{"formula": "monoclinic Al5 Mg7 Sr1", "sg": "No. 8", "case": "neutral aluminum-on-magnesium antisite (next to 4 Al, 9 Mg and 1 Sr), 26-atom cell", "xc": "PBEsol", "average DOS within approximately ±0.4 eV of the Fermi level [states/eV per atom]": 0.403}
{"formula": "tetragonal Al2 Co1 Fe1 Mn2", "sg": "No. 99", "xc": "MACE-MPA-0 (machine-learned potential)", "compression modulus [GPa]": 146}
{"formula": "MgCr4S8", "sg": "R-3m", "xc": "r2SCAN", "lattice constant a [Å]": 6.965, "c-axis lattice parameter [Å]": 16.99}
{"formula": "MgLa2Ga2", "case": "(100) film, about 8 Å thick (on the ordered crystal's own axes), with Al for the outermost Ga", "xc": "PBEsol", "average DOS within approximately ±0.2 eV of the Fermi level [states/eV per atom]": 1.290}
{"formula": "Ca3Zn2Si4", "sg": "C2/m", "case": "(010) surface, 4.1 Å film", "xc": "HSE12s", "remark": "doubtful: it includes the strain energy of another functional's geometry", "surface energy γ [J m-2]": 0.97}
{"formula": "monoclinic B1 Ga4 N1 P4", "sg": "No. 8", "xc": "PET-MAD-S 1.6 (machine-learned potential)", "E_form [eV/atom]": -0.35}
{"formula": "monoclinic Br1 Cs5 H4", "sg": "No. 12", "case": "neutral hydrogen-site vacancy (site 1 of 2), 30-atom cell", "xc": "r2SCAN", "total spin moment m_s of the cell [Bohr magnetons]": 1, "highest spin moment of any atom [Bohr magnetons]": 0.025}
{"formula": "InAl2As3", "sg": "Cmc21", "case": "(100) surface, 12.3 Å film", "xc": "PBEsol", "ionization energy [eV]": 5.38}
{"formula": "KBH4", "sg": "P42/nmc", "case": "(001) surface, 13.0 Å film", "xc": "PBEsol", "ionization energy [eV]": 6.61}
{"formula": "B20 NiSi", "sg": "No. 198", "case": "substitutional gallium impurity at the silicon site, 12.5% Ga", "xc": "optB88-vdW", "average DOS within approximately ±0.4 eV of the Fermi level [states/eV per atom]": 0.328}
{"formula": "hexagonal Co3 Ru7", "sg": "No. 187", "xc": "HSE06", "average DOS within approximately ±0.4 eV of the Fermi level [states/eV per atom]": 0.636, "spin polarization near the Fermi level [%]": -1.20, "highest spin moment of any atom [Bohr magnetons]": 2.275}
{"formula": "(111) cubic Br6 Cs2 U1 surface", "sg": "No. 225", "case": "19.1 Å film", "xc": "rVV10+U", "highest spin moment of any atom [Bohr magnetons]": 1.902}
{"formula": "tetragonal Al4 Ca1 Ir1 Si2", "sg": "No. 123", "case": "neutral silicon-on-aluminum antisite, 32-atom cell", "xc": "HSE06", "average DOS within approximately ±0.4 eV of the Fermi level [states/eV per atom]": 0.175}
{"formula": "hexagonal Al4 Pd2 Sc3", "sg": "No. 174", "xc": "HSE06", "calculated E_g [eV]": 0.00}
{"formula": "monoclinic Au1 Co1 K2 O4", "sg": "No. 6", "case": "substitutional manganese impurity at the cobalt site, 1 in 4", "xc": "HSE06", "calculated largest eigenvalue gap in the neighborhood of the Fermi level [eV]": 3.559, "calculated E_LUMO − E_HOMO [eV]": 3.559, "total spin moment m_s of the cell [Bohr magnetons]": 10, "highest spin moment of any atom [Bohr magnetons]": 3.372}
{"formula": "monoclinic Mo1 S3 Se5 W2 Zr1", "sg": "No. 6", "xc": "rSCAN", "remark": "doubtful: it includes the strain energy of another functional's geometry", "E_form [eV/atom]": -0.85}
{"formula": "NbSn2", "sg": "I4/mmm", "case": "(001) surface, 13.9 Å film", "xc": "PBEsol", "average DOS within approximately ±0.2 eV of the Fermi level [states/eV per atom]": 0.534}
{"formula": "(11-20) rhombohedral ordered Cs0.8K0.2H surface", "sg": "No. 166", "case": "6.5 Å film", "xc": "GAM", "ionization energy [eV]": 2.94}
{"formula": "U4O8BrCl3", "case": "sheet", "xc": "optB86b-vdW+U+SOC", "remark": "doubtful", "electron affinity χ [eV]": 5.66}
{"formula": "(110) tetragonal C4 Nb1 Ta2 Ti1 surface", "sg": "No. 99", "case": "11.0 Å film", "xc": "BEEF-vdW", "average DOS within approximately ±0.2 eV of the Fermi level [states/eV per atom]": 0.382}
{"formula": "monoclinic ordered WS1.5Te0.5", "sg": "No. 12", "case": "nanosheet, 2 layers", "xc": "rVV10", "directional harmonic mean hole mass ⟨1/m_h*⟩⁻¹ [m₀]": 0.718}
{"formula": "BaCuZnAl", "sg": "R3m", "case": "Ge substituting for Al, 1 in 8", "xc": "r2SCAN", "lattice constant a [Å]": 4.345, "c-axis lattice parameter [Å]": 17.55, "avg. dopant–NN distance (6 neighbors) [Å]": 2.591, "change in average atomic volume [%]": -0.382}
{"formula": "rhombohedral Ba1 Ni9 Sc2", "sg": "No. 166", "xc": "SevenNet-l3i5 (machine-learned potential)", "compression modulus [GPa]": 125}
{"formula": "(10-10) hexagonal Ca1 Ge3 V1 surface", "sg": "No. 194", "case": "15.9 Å film", "xc": "HISS", "WF [eV]": 4.11}